Calculations on CuF₆K in R-3 with DFT (r2SCAN) yield a density of 3.36 g/cm³ and a cohesive energy of 2.88 eV/atom.
With r²SCAN+U, we obtain for tetragonal perovskite CrF₃K a density of 3.35 g/cm³ and an energy above competing phases of 41 meV/atom.
With DFT (r2SCAN), we obtain for BeO₃Si in R-3c a density of 3.88 g/cm³, an energy above competing phases of 268 meV/atom and a cohesive energy of 6.14 eV/atom.
With DFT (r2SCAN), we obtain for Cr₃O₁₇Ru₃Sr₅ in Cm a density of 5.59 g/cm³, an energy above competing phases of 125 meV/atom and a cohesive energy of 5.32 eV/atom.